Simulation summary

Si, Te substitutional paired with an In substitutional, lowest-energy structure taken separately for each charge by DFT-HSE06 (remark: a charge isn't stable at this strain) -> ΔE_f at -2% biaxial strain in the (001) plane, lowest-energy defect orientation, q = 0 300 meV, ΔE_f at +2% biaxial strain in the (001) plane, lowest-energy defect orientation, q = 0 -405 meV